Calculated properties

compound	symmetry	method	vibrational free energy at 50 K [meV per atom]	vibrational free energy at 100 K [meV per atom]	vibrational free energy at 200 K [meV per atom]	vibrational free energy at 298 K [meV per atom]	vibrational free energy at 600 K [meV per atom]	vibrational free energy at 1000 K [meV per atom]
B2 NiSi	Pm-3m	r²SCAN	38	35	20	-6	-126	-343
Bi2MnF12	P1	r²SCAN+U	52	49	35	12	-96	-297
rhombohedral CsGeCl3	R3m	r²SCAN+rVV10	19	10	-21	-64	-240	-533
WRu7	P-6m2	r²SCAN	35	33	19	-7	-126	-343
Ba2Sr(BO3)2	R-3m	r²SCAN	79	77	64	45	-50	-228
K2Sn2Se5	C2/c	r²SCAN+rVV10	22	15	-12	-50	-212	-485
beta-OsP4	-	r²SCAN	61	60	52	36	-49	-219
Ag2InAlO4	P-3m1	r²SCAN	60	57	46	26	-71	-256
C5H6O6U	P2_1/c	r²SCAN+rVV10	180	178	171	159	101	-17
Zn3In2Se6	R3	r²SCAN+rVV10	26	20	-3	-37	-186	-444
Cs2S2O3·H2O	C2/m	r²SCAN	109	105	88	64	-43	-235
CuVO(SeO3)2	P2_1/c	r²SCAN+rVV10	70	68	58	41	-46	-216